## MgCaS2 (R-3m)
r2SCAN+rVV10 results
lattice thermal conductivity in its best direction at 300 K by the Boltzmann equation in r2SCAN: 12.04 W/(m K)
rise in the lattice thermal conductivity in r2SCAN with dispersion forces at 300 K with one isotope of each element: 4.3 %

## ordered Hg0.25Zn0.75Te (Pmn21)
r2SCAN meta-GGA results
lattice thermal conductivity in its best direction at 300 K by the Boltzmann equation in r2SCAN: 2.95 W/(m K)

## ordered AgGaTe0.5S1.5 (C2)
r2SCAN meta-GGA results
lattice thermal conductivity in its best direction at 300 K by the Boltzmann equation in r2SCAN: 0.73 W/(m K)

## InO (I4/mmm)
r2SCAN meta-GGA results
lattice thermal conductivity in its best direction at 300 K by the Boltzmann equation in r2SCAN: 25.16 W/(m K)

## ScLiO2 (I41/amd)
r2SCAN meta-GGA results
lattice thermal conductivity in its best direction at 300 K by the Boltzmann equation in r2SCAN: 5.81 W/(m K)

## zinc-blende BP (F-43m)
r2SCAN meta-GGA results
lattice thermal conductivity in its best direction at 300 K by the Boltzmann equation in r2SCAN: 470.26 W/(m K)
rise in the lattice thermal conductivity in r2SCAN at 300 K with one isotope of each element: 11.4 %

## BaGa2SiSe6 (P1)
r2SCAN meta-GGA results
lattice thermal conductivity in its best direction at 300 K by the Boltzmann equation in r2SCAN: 0.76 W/(m K)

## ordered CaGe0.5Si0.5N2 (Pc)
r2SCAN meta-GGA results
lattice thermal conductivity in its best direction at 300 K by the Boltzmann equation in r2SCAN: 16.53 W/(m K)

## NbLi5O5 (C2/m)
r2SCAN meta-GGA results
lattice thermal conductivity in its best direction at 300 K by the Boltzmann equation in r2SCAN: 6.38 W/(m K)

## Nb2CaO4 (Pbcm), temperature: 300
r2SCAN meta-GGA results
lattice thermal conductivity in its best direction at 300 K by the Boltzmann equation in r2SCAN: 23.70 W/(m K)
mean lattice thermal conductivity with one isotope of each element at 300 K by the Boltzmann equation in r2SCAN: 17.12 W/(m K)
share of the heat-carrying phonons' scattering that is by four-phonon collisions at 300 K by the Boltzmann equation in r2SCAN: 4.3 %
free path beyond which half of the heat is carried at 300 K by the Boltzmann equation in r2SCAN: 42.0 nm
lattice thermal conductivity along a at 300 K by the Boltzmann equation in r2SCAN: 21.96 W/(m K)
lattice thermal conductivity along b at 300 K by the Boltzmann equation in r2SCAN: 23.70 W/(m K)

## ordered AlSb0.25As0.75 (P-43m)
r2SCAN+rVV10 results
lattice thermal conductivity in its best direction at 300 K by the Boltzmann equation in r2SCAN: 52.79 W/(m K)

## NaAs (P212121)
r2SCAN meta-GGA results
lattice thermal conductivity in its best direction at 300 K by the Boltzmann equation in r2SCAN: 1.09 W/(m K)

## MgSrLiSiN3 (C2/m)
r2SCAN meta-GGA results
lattice thermal conductivity in its best direction at 300 K by the Boltzmann equation in r2SCAN: 8.33 W/(m K)

## BaB2S4 (Cc)
r2SCAN+rVV10 results
lattice thermal conductivity in its best direction at 300 K by the Boltzmann equation in r2SCAN: 2.78 W/(m K)

## Al2Si2O7 (C2/c)
r2SCAN+rVV10 results
lattice thermal conductivity in its best direction at 300 K by the Boltzmann equation in r2SCAN: 23.03 W/(m K)

## Li2CaSiO4 (I-42m)
r2SCAN meta-GGA results
lattice thermal conductivity in its best direction at 300 K by the Boltzmann equation in r2SCAN: 8.87 W/(m K)

## MgCu2SiSeS3 (Cm)
r2SCAN meta-GGA results
lattice thermal conductivity in its best direction at 300 K by the Boltzmann equation in r2SCAN: 5.64 W/(m K)

## Ti3AlNaO8 (Cm)
r2SCAN meta-GGA results
lattice thermal conductivity in its best direction at 300 K by the Boltzmann equation in r2SCAN: 6.30 W/(m K)

## InScTe3 (R3m), temperature: 300
r2SCAN+rVV10 results
lattice thermal conductivity in its best direction at 300 K by the Boltzmann equation in r2SCAN: 5.57 W/(m K)
mean lattice thermal conductivity with one isotope of each element at 300 K by the Boltzmann equation in r2SCAN: 4.21 W/(m K)
share of the heat-carrying phonons' scattering that is by four-phonon collisions at 300 K by the Boltzmann equation in r2SCAN: 11.5 %
free path beyond which half of the heat is carried at 300 K by the Boltzmann equation in r2SCAN: 39.1 nm
lattice thermal conductivity along a at 300 K by the Boltzmann equation in r2SCAN: 5.57 W/(m K)
lattice thermal conductivity along b at 300 K by the Boltzmann equation in r2SCAN: 5.57 W/(m K)

## MgBeTe2 (I-42d)
r2SCAN meta-GGA results
lattice thermal conductivity in its best direction at 300 K by the Boltzmann equation in r2SCAN: 16.74 W/(m K)

## orthorhombic CaZrO3 (Pnma)
r2SCAN meta-GGA results
lattice thermal conductivity in its best direction at 300 K by the Boltzmann equation in r2SCAN: 4.58 W/(m K)

## ordered Mg0.5Cd0.5SnP2 (I-4)
r2SCAN meta-GGA results
lattice thermal conductivity in its best direction at 300 K by the Boltzmann equation in r2SCAN: 15.57 W/(m K)

## GaZnAgTe3 (C2221), temperature: 300
r2SCAN meta-GGA results
lattice thermal conductivity in its best direction at 300 K by the Boltzmann equation in r2SCAN: 3.10 W/(m K)
mean lattice thermal conductivity with one isotope of each element at 300 K by the Boltzmann equation in r2SCAN: 2.79 W/(m K)
share of the heat-carrying phonons' scattering that is by four-phonon collisions at 300 K by the Boltzmann equation in r2SCAN: 20.9 %
free path beyond which half of the heat is carried at 300 K by the Boltzmann equation in r2SCAN: 112.9 nm
lattice thermal conductivity along a at 300 K by the Boltzmann equation in r2SCAN: 2.33 W/(m K)
lattice thermal conductivity along b at 300 K by the Boltzmann equation in r2SCAN: 2.87 W/(m K)

## MgCd2S3 (Imm2)
r2SCAN+rVV10 results
lattice thermal conductivity in its best direction at 300 K by the Boltzmann equation in r2SCAN: 10.41 W/(m K)